1. B1 InN, (001)-oriented surface, t$_{film}$ = 13.9 Å: PW91 (remark: doubtful) density of states within about 0.2 eV of the Fermi level 0.053 states/eV per atom
2. GaIn$_5$Se$_5$S (space group P3m1), neutral Se monovacancy (site 3 of 5), calculated in a cell of 36 atoms: PBE+D3(BJ) mean outward shift of the defect site's first shell of neighbours -0.364 Å, largest shift of a host atom 0.368 Å
3. MoS2, neutral S-on-Mo antisite in a sheet, under +1.5% of biaxial strain in its plane, 36-atom cell: LDA electron affinity 5.2 eV
4. herzenbergite (SnS): MS2 formation energy -0.5 eV per atom; vs observed: formation enthalpy -100 kJ/mol (298 K)
5. Al$_2$CuCo (space group Pmn2$_1$), (100)-oriented surface, t$_{film}$ = 8.3 Å: PW91 (remark: doubtful: it includes the strain energy of another functional's geometry) surface energy 1.2 J/m²
6. ordered GaAlSe$_{1.5}$S$_{1.5}$ (space group Cm): PBEsol formation energy -0.7 eV per atom
7. GaBP2 (space group P3m1), (11-20) surface, 5.3 Å film: PBE surface energy 0.6 J/m²
8. TiTaO$_4$ (space group Cmmm): SevenNet-l3i5 (machine-learned potential) formation energy -2.8 eV per atom
9. PbF2 (space group Fm-3m), (111) surface, 6.8 Å film: HSE06@PBE electron affinity 1.8 eV
10. HfSrP$_2$ (space group R$\bar{3}$m), Y at the Sr position, substitution level 1/7: r2SCAN density of states within about 0.4 eV of the Fermi level 0.136 states/eV per atom
11. Ni2P2As3F3 (space group Cm), sheet, 1 layer: LDA (remark: doubtful) density of states within about 0.2 eV of the Fermi level 0.222 states/eV per atom
12. SnSi7 (space group R3), Al substituting for Sn, 25% Al: PBE lattice constant a 9.705 Å, lattice constant c 5.785 Å, mean distance from the doped site to its 4 nearest neighbours 2.496 Å, change in volume per atom -1.072 %
13. ordered Al$_{0.5}$In$_{0.5}$P$_{0.25}$As$_{0.75}$ (space group Pm): PBEsol mean distance from In to its 4 nearest neighbours 2.599 Å, mean distance from Al to its 4 nearest neighbours 2.445 Å
14. AgNaClBr (space group R3m): PBEsol volume 23 Å³ per atom
15. CuAuSn (space group I4/mmm), (001) surface, 12.8 Å film: r2SCAN work function 4.6 eV
16. Zr$_4$C$_3$N (space group Pm$\bar{3}$m): r2SCAN (remark: doubtful) density of states within about 0.4 eV of the Fermi level 0.184 states/eV per atom
17. Sn6GeSi5 (space group P1), neutral Si vacancy (site 1 of 5), 24-atom cell: PBE+D3 theoretical gap between filled and empty levels 0.000 eV
18. ordered LiTa$_{0.5}$Nb$_{0.5}$O$_3$ (space group R3), Pb at the Li position (site 1 of 2), substitution level 1/8: PBE (remark: doubtful) net spin moment of the cell 0.180 μB, largest spin moment on one atom 0.034 μB
19. Ge$_3$C (space group P6$_3$mc), neutral Ge-on-C antisite, calculated in a cell of 32 atoms: r2SCAN mean outward shift of the defect site's first shell of neighbours 0.255 Å, largest shift of a host atom 0.373 Å
20. AlBN$_2$ (space group R3m), (11$\bar{2}$0)-oriented surface, t$_{film}$ = 8.5 Å: HSE06@PBE theoretical smallest direct gap 3.838 eV
21. TiMg$_2$GeO$_6$ (space group R3), neutral Mg-on-Ge antisite, 40-atom cell, chemical potentials of the pure elements: LDA (remark: doubtful: it includes the strain energy of another functional's geometry) formation energy 2.7 eV
22. Al$_5$GaN$_6$ (space group Cm), neutral Al self-interstitial, 36-atom cell, chemical potentials of the pure elements: AM05 (remark: doubtful: it includes the strain energy of another functional's geometry) formation energy 7.7 eV
23. AlGaNAs (space group P3m1): PBEsol lattice constant a 3.520 Å, lattice constant c 5.985 Å
24. C49 TiSi$_2$ (space group Cmcm), (001)-oriented surface, t$_{film}$ = 8.9 Å: PBEsol (remark: doubtful: it includes the strain energy of another functional's geometry) surface energy 1.9 J/m²